First-principles data

HSE06-D3(BJ)//r2SCAN+rVV10 predicts that the reaction AsH3(g) → AsH2* + H* (dissociative adsorption; AsH2 goes to the Ga atom and H to the P atom) at two bonded surface atoms (bare Ga and bare P) on clean GaP(110) (1.25 nm² cell) (remark: its k-points omit Γ, so the gap may be too wide) has a theoretical pre-reaction bandgap of the thin slab with surface states included of 2.34 eV, a highest occupied orbital energy E<sub>HOMO</sub> of the unreacted slab (vacuum level at zero) of -6.03 eV, an E<sub>LUMO</sub> of the slab vs. vacuum (before the step) of -3.69 eV, a theoretical gap between the highest occupied and lowest unoccupied levels of the thin slab at the transition state (surface states included) of 2.40 eV and a theoretical HOMO–LUMO gap of the thin slab with adsorbed reaction products (including surface states) of 2.38 eV.
DFT-PBEsol predicts that randomly placed Al atoms on W sites in W2N (I41/amd) (6.2 per 100 lattice sites, or 9% of the W sites) has an RMS atomic displacement from lattice sites of 0.06 angstrom and a largest principal strain against the perfect crystal at equal volume (in any cell, uncertain by up to 2 points) of 1.0 %.
PBEsol on r2SCAN+rVV10 geometries predicts that a free-standing (100) film of 3 cation layers cut from body-centred tetragonal (P42/mnm) ZnO (indexed on a 5.5 × 5.5 × 3.3 Å cell, bare) (remark: not checked against measurements) has a γ<sub>surf</sub> (mean of both faces) of 0.67 J/m², an energy relative to bulk wurtzite (P63mc) of 309.4 meV per cation, an energy of the crystal that it was cut from relative to the bulk wurtzite (P63mc) phase of 61.9 meV per cation and an unsigned vacuum potential jump ΔV<sub>vac</sub> between opposite faces of 0.00 eV.
r2SCAN on HSE06 geometries predicts that an O monovacancy (V<sub>O</sub>) in m-HfO<sub>2</sub> (charge -2, spin 1, on the O site with 4 Hf at a mean 2.20 Å, about C1 symmetry, nucleus: Hf with 6 O at 2.09 to 2.25 Å, 3.25 Å from the atom with the most spin) (remark: hardly checked against measurements for such a metal; the ground state is unsure; the orbital term is left out, and may be large; the isotropic part lacks core polarization) has an isotropic hyperfine coupling constant of ¹⁷⁷Hf of -5.52 MHz and an axial part (A∥ − A<sub>iso</sub>)/2 of the ¹⁷⁷Hf hyperfine tensor of 2.85 MHz.
HSE06-D3//r2SCAN+rVV10 predicts that MeOH adsorbed on amorphous InGaZnO4 with 6.9 OH per nm² (coverage 0.86 per nm², intact) (remark: not checked against measurements; one small patch, and a learned potential made the glass; the surface is metastable, as it has a lower form; at best metastable, as a reacted form is lower in r2SCAN+rVV10) has an E<sub>slab</sub>+ads − E<sub>slab</sub> − E<sub>ads</sub>,free of -0.90 eV.
ωB97X-D3(BJ) predicts that gaseous AcOtBu⁻ (doublet, in loosely held pieces, anion of: tert-butyl acetate) (remark: the ion is at best metastable) has a d<sub>min</sub>(C–H) of 1.101 angstrom, a shortest C-C distance of 1.499 Å and a d<sub>min</sub>(C–O) of 1.257 angstrom.
rev-vdW-DF2 gives the F(ads) layer on Si/Ti-terminated TiSi<sub>2</sub>(131) (C54 structure with a < b < c) (1.11 nm² cell) (remark: the surface itself rearranges; at best metastable in rev-vdW-DF2; may be far too high, as forms that rebuild the surface were set aside) a work function of the adsorbate-covered surface at 18.1 per nm² of 6.55 eV and a mean Bader charge per adsorbate at 18.1 per nm² of -0.79 e.
DFT (r2SCAN) gives an O atom (neighbours Zn at 1.96 Å (which has 4 O), Zn at 2.02 Å (4 O), In at 2.15 Å (5 O), In at 2.20 Å (5 O)) in amorphous multicomponent oxide with In, Ga and Zn cations in a mole ratio of 2:3:1 (defect-free, quenched sample 1) (remark: not checked against measurements; a learned potential made the glass) an initial-state contribution to the O 1s binding energy shift from the average over O atoms in the defect-free film of 0.33 eV.
r2SCAN with HSE06 band edges gives W in an interstitial position (W<sub>i</sub>) in GeSi<sub>3</sub> (P-4m2, no. 115) (an ordered alloy, in the growth that favours it most, with chemical potentials relative to the elements of -0.93 eV for W) (remark: a lower state may be missing; not checked against measurements) an energy of formation for net charge 0 with the electron chemical potential at the VBM of 4.46 eV and a midgap formation energy of 4.46 eV.
r2SCAN+rVV10 gives a 5-atom Ru cluster on the β-Si<sub>3</sub>N<sub>4</sub>(10-10) surface terminated by 4.5 NH<sub>2</sub> and 4.5 NH per nm² (lowest form found, unreacted with the surface) (remark: this method missed its lab check; may include a change of the surface itself; an atom lies within the surface; rests on an intact structure that is metastable against reacting with the surface) a binding energy per atom relative to isolated adatoms (positive = bound) of 2.32 eV, an E<sub>detach</sub> (one atom to an isolated adatom) of 3.22 eV, an energy per metal atom referenced to the bulk phase of the metal of 2.88 eV, a per-atom atomisation energy of the adsorbed cluster into gas-phase atoms, leaving the clean slab of 3.79 eV and an energy required to break up into separate 3- and 2-atom clusters on the surface of 4.40 eV.
optB88-vdW//r2SCAN+rVV10 predicts that the reaction O-H* + SiH3(NiPr2) → O-SiH2(NiPr2)* + H2 (SiH3(NiPr2) = (diisopropylamino)silane) on methylated a-SiO<sub>2</sub> representing SiOCH, with surface densities of 2.8 nm⁻² for Si-CH<sub>3</sub> and 1.4 nm⁻² for OH (1.45 nm² cell) (remark: not checked against measurements; one patch of a glass that a learned potential made; the slab may have a lower form) has an E(adsorbed products) − E(separated reactants) of -1.87 eV, an E(separated products) − E(separated reactants) of -1.80 eV and a product desorption energy of 0.07 eV.
ωB97M-V//ωB97X-D3(BJ) predicts that gaseous BiBr (name: bismuth monobromide) has a ΔE for cation relaxation from the neutral equilibrium structure of -0.07 eV and an anion relaxation energy (E<sub>relaxed</sub> − E<sub>neutral</sub> geometry) of -0.12 eV.
transition-state theory on optB88-vdW//r2SCAN+rVV10 gives bis(cyclopentadienyl)dihydridomolybdenum adsorbed on a full inhibitor layer of butanethiol (bound by BuSH → C4H9* + S* + ½ H2; 2.7 per nm²) on bare W(110) slab (1.48 nm² cell, gas at 10 Pa) (remark: not checked against measurements; with estimated vibrations) a log10 of the fractional coverage of physisorbed or chemisorbed intact molecules in equilibrium with the gas at 250 °C, not counting reactions of -5.6.
r2SCAN+rVV10 gives a substrate-free Hf<sub>0.5</sub>Zr<sub>0.5</sub>O<sub>2</sub> film 6 cation layers thick, cut parallel to the (010) plane of the monoclinic P21/c crystal (Hf and Zr in alternate planes, with 1 × (O replaced by 2 Cl) on each face per 27 Å² cell) (remark: not checked against measurements) a mean metal–ligand bond distance ⟨d⟩ in metal layer 1 numbered from the termination with the higher vacuum level of 2.203 angstrom, a mean metal–ligand bond distance ⟨d⟩ in metal layer 2 numbered from the termination with the higher vacuum level of 2.133 angstrom, a mean metal–ligand bond distance ⟨d⟩ in metal layer 3 numbered from the termination with the higher vacuum level of 2.134 angstrom, a mean metal–ligand bond distance ⟨d⟩ in metal layer 4 numbered from the termination with the higher vacuum level of 2.134 angstrom, a mean metal–ligand bond distance ⟨d⟩ in metal layer 5 numbered from the termination with the higher vacuum level of 2.137 angstrom and a mean metal–ligand bond distance ⟨d⟩ in metal layer 6 numbered from the termination with the higher vacuum level of 2.155 angstrom.
rev-vdW-DF2 on r2SCAN+rVV10 geometries predicts that the reaction Si-O + HBr → Si-Br + H-O of one molecule with one Si-O bond in phosphosilicate glass (P/Si molar ratio 0.125, simulated as Si<sub>32</sub>P<sub>4</sub>O<sub>74</sub>) (at one 1.63 Å bond picked for a low product, with the attacked Si bonded to 4 O, and the leaving O to 2 Si at an angle of 137° to the bond) (remark: barely checked against measurements; the glass is a bond-switching model; probably about 0.2 eV too low, to judge by coupled cluster on molecules) has a reaction barrier measured from the free molecule and the empty glass of 2.20 eV and a reaction barrier measured from the molecule's most stable state beside the bond of 2.61 eV.
RPA@r2SCAN on r2SCAN+rVV10 geometries gives the flat-layered hexagonal phase of AlN, with out-of-plane buckling not allowed (clamped to the wurtzite phase's (0001) plane at -3% biaxial strain) (remark: not checked against measurements) an energy relative to the wz film of 699.9 meV per formula unit.